Calculated properties

HSE06 + SOC predicts that electrons in ZnGeN2 (I-42d) has a Seebeck coefficient α for a doping density of 1e+18/cm³ at 600 K of -386 uV/K, a Seebeck coefficient α for a doping density of 1e+19/cm³ at 600 K of -197 uV/K and a Seebeck coefficient α for a doping density of 1e+20/cm³ at 600 K of -63 uV/K.
r2SCAN + SOC predicts that electron carriers in orthorhombic PdTiGe (No. 62) (remark: The undoped crystal's own electrons and holes change the coefficient by 10 μV/K or more up to 10²⁰ per cm³ at 300 K, up to 10²¹ at 600 K and up to 10²¹ at 900 K, and the second set's often at heavier doping and lower temperature too. Those values, of which some even have their sign reversed, hang on the overlap, and on giving electrons and holes the same relaxation time. HSE06 gives these bands no gap) has a Seebeck coefficient α for a doping density of 1e+18/cm³ at 600 K of 18 uV/K, a Seebeck coefficient α for a doping density of 1e+19/cm³ at 600 K of 16 uV/K, a Seebeck coefficient α for a doping density of 1e+20/cm³ at 600 K of 3 uV/K and a Seebeck coefficient α for a doping density of 1e+21/cm³ at 600 K of -66 uV/K.
HSE06 + SOC gives electrons in Ca4(CN2)N2 (Pnma) a Seebeck coefficient α for a doping density of 1e+18/cm³ at 600 K of -508 uV/K, a Seebeck coefficient α for a doping density of 1e+19/cm³ at 600 K of -313 uV/K, a Seebeck coefficient α for a doping density of 1e+20/cm³ at 600 K of -136 uV/K and a Seebeck coefficient α for a doping density of 1e+21/cm³ at 600 K of -33 uV/K.
r2SCAN + SOC gives electron carriers in monoclinic In2Cu2Te3S (No. 5) (remark: The undoped crystal's own electrons and holes change the coefficient by 10 μV/K or more up to 10¹⁸ per cm³ at 600 K and up to 10¹⁹ at 900 K, and the second set's often at heavier doping and lower temperature too. Those values hang on the gap, and on giving electrons and holes the same relaxation time. r2SCAN usually makes a gap too narrow. HSE06 gives these bands a gap of 0.85 eV) a Seebeck coefficient α for a doping density of 1e+18/cm³ at 600 K of -248 uV/K, a Seebeck coefficient α for a doping density of 1e+19/cm³ at 600 K of -130 uV/K and a Seebeck coefficient α for a doping density of 1e+20/cm³ at 600 K of -100 uV/K.
r2SCAN + SOC predicts that electron carriers in rhombohedral WNb2Ba4O12 (No. 160) has a Seebeck coefficient α for a doping density of 1e+18/cm³ at 600 K of -669 uV/K, a Seebeck coefficient α for a doping density of 1e+19/cm³ at 600 K of -472 uV/K, a Seebeck coefficient α for a doping density of 1e+20/cm³ at 600 K of -282 uV/K and a Seebeck coefficient α for a doping density of 1e+21/cm³ at 600 K of -148 uV/K.
HSE06 + SOC predicts that electrons in BiRe2O6 (C2/c) has a Seebeck coefficient α for a doping density of 1e+18/cm³ at 600 K of -13 uV/K, a Seebeck coefficient α for a doping density of 1e+19/cm³ at 600 K of -13 uV/K, a Seebeck coefficient α for a doping density of 1e+20/cm³ at 600 K of -12 uV/K and a Seebeck coefficient α for a doping density of 1e+21/cm³ at 600 K of -5 uV/K.
HSE06 + SOC predicts that p-type carriers in hexagonal Nb2Sr4O9 (No. 176) has a Seebeck coefficient α for a doping density of 1e+18/cm³ at 600 K of 793 uV/K, a Seebeck coefficient α for a doping density of 1e+19/cm³ at 600 K of 595 uV/K, a Seebeck coefficient α for a doping density of 1e+20/cm³ at 600 K of 396 uV/K and a Seebeck coefficient α for a doping density of 1e+21/cm³ at 600 K of 196 uV/K.
HSE06 + SOC predicts that electron carriers in tetragonal HgCs2O2 (No. 139) has a Seebeck coefficient α for a doping density of 1e+18/cm³ at 600 K of -729 uV/K, a Seebeck coefficient α for a doping density of 1e+19/cm³ at 600 K of -531 uV/K, a Seebeck coefficient α for a doping density of 1e+20/cm³ at 600 K of -335 uV/K and a Seebeck coefficient α for a doping density of 1e+21/cm³ at 600 K of -158 uV/K.